DFT results

Formula & Symmetry & System & Theory & Remark & Result & experiment \\
\hline
LuAlSi(110) & #63 & 14.7-Å-thick slab & N12 & - & density of states within about 0.2 eV of the Fermi level 0.410 states/eV per atom & - \\
SrCaYO3 & #12 & - & PBEsol & - & density of states within about 0.4 eV of the Fermi level 0.200 states/eV per atom; energy of mixing from Ca2YO3 and Sr2YO3 in the P-3m1 structure 22.76 meV/atom & - \\
La8AsTe4S3 & R-3m & O substituting for S, 1 in 6 & HSE06 & - & substitution energy 0.2 eV & - \\
Ag7In2Ga2Sn & #65 & cadmium-on-silver substitution (Cd_Ag) (next to 8 Ag and 4 Sn), 1 out of 14 & r2SCAN+SOC & - & density of states within about 0.4 eV of the Fermi level 0.297 states/eV per atom & - \\
rutile GeO2 & - & rhodium-on-germanium substitution (Rh_Ge), 1 out of 16 & PBEsol & doubtful: it includes the strain energy of another functional's geometry & substitution energy 2.7 eV & - \\
FeAs4(001) & #12 & 9.3-Å-thick slab & r2SCAN & - & work function 5.0 eV & - \\
Ti3Ir2Sn3 & #189 & niobium-on-titanium substitution (Nb_Ti), 1 out of 9 & PBEsol & - & density of states within about 0.4 eV of the Fermi level 0.708 states/eV per atom & - \\
Ta2Nb2CrN5 & I4mm & (110) surface, 6.5 Å film & r2SCAN & not the ground state & spin polarisation near the Fermi level 2.31 %; largest spin moment on one atom 3.015 μB & - \\
TiTaRu6 & P4/mmm & - & AM05 & - & density of states within about 0.4 eV of the Fermi level 1.166 states/eV per atom & - \\
AuCu2AlS4 & #121 & - & MS-PBEl & - & density of states within about 0.4 eV of the Fermi level 0.598 states/eV per atom & - \\
CoPd2Ni5 & #160 & lithium-on-nickel substitution (Li_Ni) (site 3 of 5), 20% Li doping & r2SCAN & - & density of states within about 0.4 eV of the Fermi level 0.801 states/eV per atom; spin polarisation near the Fermi level -61.00 %; net spin moment of the cell 5.349 μB; largest spin moment on one atom 2.031 μB & - \\
ZrGeO4 & #15 & scandium-on-zirconium substitution (Sc_Zr), 1 out of 4 & PBE0 & doubtful: a hybrid seldom loses a moment, so this one has probably kept a false state from its start & calculated widest gap near the Fermi level 5.776 eV; calculated gap between filled and empty levels 0.000 eV; net spin moment of the cell 0.000 μB; largest spin moment on one atom 0.000 μB & - \\
BaAu2Ga2 & #139 & silver-on-gold substitution (Ag_Au), 1 out of 10 & r2SCAN & - & lattice constant a 4.570 Å; lattice constant c 11.14 Å; mean distance from the doped site to its 5 nearest neighbours 2.702 Å; change in volume per atom 0.242 % & - \\
IrCo(10-10) & #164 & 9.2-Å-thick slab & PBEsol & - & mean distance to the nearest neighbour 2.463 Å; distance between the film's outermost nuclei 7.534 Å; shortest distance between two atoms 2.383 Å & - \\
Sc7Si2Te2 & Imm2 & P substituting for Te (7-fold site), 1 in 6 & r2SCAN & - & density of states within about 0.4 eV of the Fermi level 0.882 states/eV per atom & - \\
ZnTe & #181 & germanium-on-zinc substitution (Ge_Zn), 1 out of 12 & r2SCANh & - & calculated widest gap near the Fermi level 1.280 eV; calculated gap between filled and empty levels 1.280 eV & undoped ZnTe (F-43m): band gap 2.26 eV (bulk) \\
La2Ir3PdAl4 & #115 & neutral palladium-on-lanthanum antisite defect (Pd_La), 40-atom supercell, referenced to the pure elements & r2SCAN & - & formation energy 2.6 eV & - \\
ZnWO4 & #13 & copper-on-tungsten substitution (Cu_W), 1 out of 4 & r2SCAN & - & lattice constant a 4.620 Å; lattice constant b 5.708 Å; lattice constant c 4.932 Å; mean distance from the doped site to its 6 nearest neighbours 1.928 Å; change in volume per atom -1.077 % & - \\
Cd4HgZnS6 & #156 & neutral vacancy on the cadmium sublattice (V_Cd) (site 4 of 4), supercell size: 36 atoms & HSE06 & doubtful & net spin moment of the cell 0.500 μB; largest spin moment on one atom 0.095 μB & - \\
Mg2Cd2S3Te & #160 & neutral vacancy on the sulfur sublattice (V_S) (next to 3 Cd and 1 Mg), 32-atom supercell, referenced to the pure elements & PBEsol & - & formation energy 3.3 eV & - \\
Rh2MoO6 & P42/mnm & (001) surface, 13.5 Å film & HSE06 & doubtful & calculated smallest direct gap 0.693 eV & - \\
RbNaMgO2 & - & (001)-oriented film, thickness t ≈ 9 Å (ordered-cell indices), K substitution at the outermost Rb sites & PBEsol & - & mean distance to the nearest neighbour 2.140 Å; height between the outermost atoms 7.835 Å; distance from a replaced site to the nearest atom of the rest of the film 2.575 Å & - \\
Ba4SbTe2Cl & #139 & - & r2SCAN+D3(BJ)-ATM & - & calculated smallest direct gap 0.872 eV & - \\
ordered Mg0.5Hg0.5Te & #31 & indium-on-mercury substitution (In_Hg), 1 out of 8 & TM & doubtful: it includes the strain energy of another functional's geometry & substitution energy 0.4 eV & - \\